When a neutral Zn-on-Pt antisite in monoclinic Y2PtZn5 [P21/m, monoclinic] (32-atom cell) is calculated with r2SCAN, the average nearest-neighbor outward relaxation at the defect site is -0.067 Å and the largest displacement magnitude among host-lattice atoms is 0.139 Å.

When a neutral Ag vacancy in monoclinic CsMgAgSe2 [C2/m, monoclinic] (30-atom cell) is calculated with r2SCAN, the average nearest-neighbor outward relaxation at the defect site is -0.810 Å and the largest displacement magnitude among host-lattice atoms is 0.810 Å.

We ran r2SCAN on a neutral Li vacancy in monoclinic LiRuBi2O6 [P21/c, monoclinic] (40-atom cell) (remark: not the ground state) and found that its average nearest-neighbor outward relaxation at the defect site is 0.087 Å and its largest displacement magnitude among host-lattice atoms is 0.254 Å.

We ran HSE06 on a neutral O vacancy (site 6 of 6) in SrBiNO5 [P1] (32-atom cell) and found that its average nearest-neighbor outward relaxation at the defect site is -0.217 Å and its largest displacement magnitude among host-lattice atoms is 0.273 Å.